Calculated properties

Ti3Pt4Bi4 (I-42m), +2% biaxial strain in the (100) plane by SCAN0 → computed E_g 1.5 eV
Ti5Co4Ag (P4/mmm), +1% uniaxial strain along [110] by r²SCAN → computed E_g 0.0 eV
CuAgCdGeSe2Te2 (P1, #1), uniaxial [010] strain of -2% by r²SCAN → computed E_g 0.2 eV
SrPb2Te3 (Immm, #71) by GW (G₀W₀@HSE06) → computed E_g 1.7 eV
FeO (P63/mmc, #194), 120-degree spiral spin configuration by LDA+U → computed E_g 0.0 eV
Ga5N3As2 (R3m, #160) by MVS → computed E_g 0.0 eV
Ta4W (I4/m, #87) by HSE06 → computed E_g 0.0 eV
Hf9Pd11 (I4/m, #87) by GGA-PBEsol → computed E_g 0.0 eV